## amorphous In-Ga-Zn oxide (In:Ga:Zn = 1:1:4), O atom (bonded to 1 In, 1 Ga and 2 Zn at 1.86 to 2.46 Å), defect-free, quenched sample 4
HSE06 on r2SCAN geometries results
remark: such values missed their lab check; a learned potential made the glass
¹⁷O quadrupole coupling C_Q (eQV_zz/h): -3.12 MHz

## interstitial O in amorphous InGaZnO4 (cooled at 3 K/ps), at a site where it rests at charge 0 as a peroxide ion, with O bonded to Zn at 1.97 Å, Ga at 2.11 Å, In at 2.29 Å, and O bonded to Zn at 2.08 Å, Zn at 2.14 Å
HSE06 results
remark: a learned potential made the glass; not checked against measurements, and a related check on crystals missed; one site in one model; includes a lasting rearrangement of the glass
charge-state transition level (−2/0) referenced to the VBM: 1.55 eV

## TiN(001)–amorphous Al2O3–TiN(001) junction with O added at an areal density of 5.2 nm⁻², added N atom (bonded to 1 N at 1.35 Å, 1 Al at 1.88 Å and 2 Ti at 1.96 to 2.05 Å; 1.0 Å outside the electrode's outer plane) at interstitial N (1.0 Å outside the electrode's outer plane) in a stack
r2SCAN results
remark: one small model of the interface; the stack has a lower, rebuilt form; includes a wider rearrangement of the stack; atoms move off their sites
ground-state Bader charge of N: -0.99 e

## α-quartz silica [P3_221, no. 154], N_O–N_O pair, charge +1, spin 1/2, about C1 symmetry, nucleus: Si with 3 O at 1.59 to 1.62 Å and 1 N at 1.87 Å, 1.87 Å from the atom with the most spin
HSE06 results
site spin magnetisation (Voronoi-cell integration): 0.007 electrons
s-projected spin magnetization within the atom's PAW sphere: -0.001 electrons
p-projected spin magnetization within the atom's PAW sphere: -0.001 electrons
d-projected spin magnetization within the atom's PAW sphere: 0.003 electrons